compound & symmetry & case & theory & remark & result \\
\hline
Au & Fm-3m & Cr on Au's site & r²SCAN & not checked against measurements & heat of solution of Cr from bulk chromium -0.30 eV \\
IrO2 & P4_2/mnm, No. 136 & interstitial chlorine, minimum-energy configuration, Cl_O plus kicked-out O, Cl coordination 3 Ir + 2 O, off-lattice host O, Cl2(g) as the Cl reservoir & r²SCAN & not checked against measurements & E_sol (no ZPE) 6.14 eV; heat of solution with zero-point correction 6.19 eV \\
potassium interstitial in amorphous Ta36Si14N50 & - & geometry-optimized from the largest cavities, site average & PBEsol on r2SCAN geometries & not checked against measurements; a learned potential made the glass; the glass settled further at some sites; an estimate, as the glass settled further at some sites & insertion energy relative to bulk K 0.99 eV \\
AlNTi2 & P6_3/mmc, No. 194 & interstitial zinc & r²SCAN & not checked against measurements & heat of solution of Zn from bulk zinc 1.55 eV \\
CoSi2 & Fm-3m & Pd on Si's site & optB86b-vdW on r2SCAN geometries & not checked against measurements & defect formation energy of dissolved Pd, chemical potentials fixed by bulk Pd and bulk Si 1.20 eV \\
NNb2 & P-31m, No. 162 & F trapped at a vacancy of N, symmetry-distinct N site of lowest energy, F–Nb coordination number 6, vacancy creation included, F2 gas and elemental N as reservoirs & r²SCAN & not checked against measurements & E_sol (no ZPE) 1.84 eV; heat of solution with zero-point correction 1.86 eV \\
extra Ir atom in ordinary-density amorphous SiO2 built by bond switching & - & q = +2, midgap Fermi level, mean over the most stable site in each supercell & r²SCAN & not checked against measurements; the glass is a bond-switching model & insertion energy relative to bulk Ir 7.60 eV; incorporation energy relative to an isolated Ir atom 0.49 eV \\
Si2Ti & Cmcm, No. 63 & interstitial bromine, minimum-energy configuration, Br_Si plus kicked-out Si, Br coordination 6 Ti + 7 Si, off-lattice host Si, Br2(g) as the Br reservoir & r²SCAN & not checked against measurements; the lowest interstitial has a host atom off its site, which may take a high barrier to reach & E_sol (no ZPE) 7.34 eV; heat of solution with zero-point correction 7.36 eV \\
MoP & P-6m2 & interstitial Ir & PBEsol on r2SCAN geometries & not checked against measurements & heat of solution of Ir from bulk iridium 5.66 eV \\
IrSi & Pnma & Ta on Ir's site & RPBE on r2SCAN geometries & not checked against measurements & defect formation energy of dissolved Ta, chemical potentials fixed by bulk Ta and bulk Ir 0.73 eV \\
AlCTa2 & P6_3/mmc, No. 194 & N trapped at a vacancy of Ta, N coordination: 3 Al + 1 Ta, incl. E_f of the Ta vacancy, μ_N from N2(g), μ_Ta from elemental Ta & r²SCAN & not checked against measurements; a site further from the vacancy may bind it more & E_sol (no ZPE) 2.42 eV; heat of solution with zero-point correction 2.45 eV \\
NTa2 & P-31m, No. 162 & iron incorporated on the nitrogen sublattice, most stable of the symmetry-inequivalent sites & r²SCAN & not checked against measurements & solution energy of Fe relative to bulk Fe and N2 6.64 eV \\
Al3Ru2 & I4/mmm, No. 139 & sodium incorporated on the aluminum sublattice, most stable of the symmetry-inequivalent sites, chemical-potential limits from the pure elements or the onset of spontaneous vacancies, other compounds neglected & RPBE on r2SCAN geometries & not checked against measurements & Na impurity formation energy in the Ru-rich limit, referenced to bulk Na 2.45 eV; Na impurity formation energy in the Al-rich limit, referenced to bulk Na 3.57 eV \\
isolated Ag atom dissolved in sp²-bonded a-BN & - & q = -1, midgap Fermi level, mean over the most stable site in each supercell & PBEsol on r2SCAN geometries & not checked against measurements; the glass is a bond-switching model; the guest binds to a flaw of the glass in some cells; the glass settled further in some cells; charge or spin leaves the guest in some cells & insertion energy relative to bulk Ag 2.09 eV; incorporation energy relative to an isolated Ag atom -1.00 eV \\
CW & P-6m2, No. 187 & antimony incorporated on the carbon sublattice & RPBE on r2SCAN geometries & not checked against measurements & solution energy of Sb relative to bulk Sb and diamond 8.65 eV \\
Pd2Si & P-62m & Al on Si's site, the lowest of the inequivalent sites & r²SCAN & not checked against measurements & defect formation energy of dissolved Al, chemical potentials fixed by bulk Al and bulk Si -0.47 eV \\
N5Ta4 & I4/m, No. 87 & B trapped at a vacancy of Ta, B neighboring 3 N, incl. Ta vacancy formation, μ_B from B2H6 with H2 as product, μ_Ta from pure Ta & RPBE on rescaled r2SCAN geometries & not checked against measurements & E_sol (no ZPE) 2.83 eV; energy of solution corrected for zero-point vibrations using r2SCAN frequencies 2.54 eV \\
CTa & Fm-3m, No. 225 & interstitial rhodium & RPBE on r2SCAN geometries & not checked against measurements & heat of solution of Rh from bulk rhodium 7.99 eV \\
an extra Co atom in amorphous Zn2SiO4 & - & charge +2, Fermi level at mid-gap, mean over cells' lowest sites & HSE06 on r2SCAN geometries & not checked against measurements; a learned potential made the glass & incorporation energy relative to an isolated Co atom -5.35 eV \\
an extra Ru atom in amorphous ZrSiO4 & - & charge +1, Fermi level at mid-gap, mean over cells' lowest sites & DD-PBE0 on r2SCAN geometries & not checked against measurements; a learned potential made the glass & incorporation energy relative to an isolated Ru atom -3.16 eV \\
RuTi & Pm-3m, No. 221 & tin incorporated on the titanium sublattice, Δμ_i ≤ 0 and vacancy E_f ≥ 0 as the only bounds on the rich limits, no limits from other compounds & PBEsol on r2SCAN geometries & not checked against measurements & Sn impurity formation energy in the Ru-rich limit, referenced to bulk Sn -0.62 eV; Sn impurity formation energy in the Ti-rich limit, referenced to bulk Sn 0.89 eV \\
SiTi & Pnma, No. 62 & interstitial chromium & PBEsol on r2SCAN geometries & not checked against measurements & heat of solution of Cr from bulk chromium 3.92 eV \\
Si2Ta & P6_222, No. 180 & H trapped at a vacancy of Ta, H coordination: 2 Si + 1 Ta, incl. E_f of the Ta vacancy, μ_H from H2(g), μ_Ta from elemental Ta & PBEsol on rescaled r2SCAN geometries & not checked against measurements & E_sol (no ZPE) 3.55 eV; energy of solution corrected for zero-point vibrations using r2SCAN frequencies 3.60 eV \\
RuO2 & P42/mnm & interstitial C, most stable site, C taken from CH4 with release of H2 & RPBE on rescaled r2SCAN geometries & not checked against measurements; run without spin, though r2SCAN would give the crystal moments & E_sol (no ZPE) 4.13 eV; energy of solution corrected for zero-point vibrations using r2SCAN frequencies 3.65 eV \\
B2Ta & P6/mmm, No. 191 & interstitial magnesium & optB86b-vdW on r2SCAN geometries & not checked against measurements; it pushes an atom of B off its site & heat of solution of Mg from bulk magnesium 9.46 eV \\
Ni2Si & Pnma, No. 62 & rhenium incorporated on the nickel sublattice, most stable of the symmetry-inequivalent sites & optB86b-vdW on r2SCAN geometries & not checked against measurements & defect formation energy of dissolved Re, chemical potentials fixed by bulk Re and bulk Ni 1.03 eV \\
amorphous GeS2 & - & one CH4 molecule, at one cell's lowest site, centred 3.77 Å from the nearest atom of the undisturbed glass, closest contact H to S 3.24 Å & PBE0-D3(BJ) on r2SCAN+rVV10 geometries & not checked against measurements; a learned potential made the glass & incorporation energy E_inc (free-gas reference, negative means bound) -0.35 eV \\
Ni3Si & Pm-3m & Pt on Si's site, rich limits set by the pure elements or spontaneous vacancies, ignoring other compounds & PBEsol on r2SCAN geometries & not checked against measurements & Pt impurity formation energy in the Ni-rich limit, referenced to bulk Pt 0.77 eV; Pt impurity formation energy in the Si-rich limit, referenced to bulk Pt 2.89 eV \\
Os & P6_3/mmc, No. 194 & scandium substitutional & optB86b-vdW on r2SCAN geometries & not checked against measurements & heat of solution of Sc from bulk scandium -0.19 eV \\
C2SiTi3 & P6_3/mmc, No. 194 & interstitial gallium & PBEsol on r2SCAN geometries & not checked against measurements; it pushes an atom of Si off its site & heat of solution of Ga from bulk gallium 1.10 eV \\
HfB2 & P6/mmm & interstitial Ir & RPBE on r2SCAN geometries & not checked against measurements; may not be converged with the cell's size; it pushes an atom of B off its site & heat of solution of Ir from bulk iridium 8.06 eV \\
ZrB2 & P6/mmm & interstitial Na & r²SCAN & not checked against measurements; may not be converged with the cell's size & heat of solution of Na from bulk sodium 11.49 eV \\